Computed values

a collision-limit estimate on ωB97M(2)//PBE0-D3(BJ) run on the gas-phase reaction SiCl3(OH) → SiCl3 + OH (remark: not checked against measurements) finished: upper-limit estimate of log10(k∞ / s⁻¹) at T = 200 °C = -42.1, upper-limit estimate of log10(k∞ / s⁻¹) at T = 300 °C = -31.7, upper-limit estimate of log10(k∞ / s⁻¹) at T = 400 °C = -24.3
transition-state theory on HSE06-D3(BJ)//r²SCAN+rVV10 run on amorphous HfO2 with 6.7 OH/nm², tetrakis(dimethylamido)hafnium adsorbed on a full inhibitor layer of ethanol (bound by EtOH + OH* → C2H5O* + H2O; 5.9 per nm²), 1.19 nm² cell, gas at 10 Pa (remark: not checked against measurements; one patch of a glass that a learned potential made; with estimated vibrations) finished: log10(equilibrium coverage) of the molecularly adsorbed species at 250 °C, as a fraction of sites and with reactions neglected = -7.3
HSE06 hybrid DFT run on Si vacancy near the interface of SiO2 on 4H-SiC(11-20), 5.3 Å into the 4H-SiC from interface 2, at a site bonded to 4 C (remark: one site in one model; this method missed its lab check) finished: spacing of the (q/q−1) and (q+1/q) charge transition levels, U_eff = ε(q/q−1) − ε(q+1/q), at q = -2 = 0.46 eV, spacing of the (q/q−1) and (q+1/q) charge transition levels, U_eff = ε(q/q−1) − ε(q+1/q), at q = -3 = 0.46 eV
HSE06 on r²SCAN geometries run on amorphous In-Ga-Zn oxide (In:Ga:Zn = 1:1:2), O atom (bonded to 4 Zn at 1.93 to 2.08 Å), defect-free, quenched sample 5 (remark: such values missed their lab check; a learned potential made the glass) finished: ¹⁷O NMR quadrupolar coupling parameter C_Q = 1.74 MHz
B2GP-PLYP-D3(BJ)//ωB97X-D3(BJ) run on gaseous WSCl2⁻, doublet, anion of: dichlorosulfidotungsten (remark: a ground state's spin is unsure) finished: quartet–doublet electronic energy gap (EQ − ED) = 0.12 eV
HSE06 hybrid DFT run on an adatom of Ga on free-standing monolayer GaTe (remark: not checked against measurements) finished: binding energy of the free neutral atom to the sheet (positive if bound) = 0.83 eV
transition-state theory on r²SCAN+rVV10 run on hydrogenated a-SiC containing 42 atom % H (Si40C44H60 supercell), one NH3 molecule, at one cell's bottleneck, in a ring of 9 Si and 9 C atoms, centred 1.17 Å from the nearest atom of the undisturbed glass, closest contact H to H 1.51 Å (remark: not checked against measurements; the glass is a bond-switching model; a lower path may be missing; uncertain by an order of magnitude or more; a real film may be far more permeable) finished: log_10 of the 25 °C dilute-gas permeability through that cell, expressed in mol s⁻¹ m⁻¹ Pa⁻¹ = -46.1, log_10 of the 200 °C dilute-gas permeability through that cell, expressed in mol s⁻¹ m⁻¹ Pa⁻¹ = -34.9, log_10 of the 400 °C dilute-gas permeability through that cell, expressed in mol s⁻¹ m⁻¹ Pa⁻¹ = -29.2
RPBE//rev-vdW-DF2 run on reaction CHC* → CH* + C* on Si-terminated ZrSi2(021) (axes c < a < b) finished: activation barrier relative to the adsorbed reactant = 1.21 eV